Simulation summary

With r²SCAN+U, we obtain for kagome-staircase Mn₃V₂O₈ a formation enthalpy of -2.3 eV per atom.